Calculated properties

Calculations on a substitutional Ge impurity at the P site in InAlPSb (P3m1, No. 156) (substituted fraction x = 1/9) with PBE (remark: doubtful: the average over energy may be far from the value at the Fermi level itself, and can even change the other way) yield a density of states within about 0.4 eV of the Fermi level of 0.115 states/eV per atom.

With PET-MAD-S 1.6 (machine-learned potential), we obtain for the cadmium tin antimonide Cd₆SnSb (P4/mmm, No. 123) an energy of formation of 0.12 eV/atom.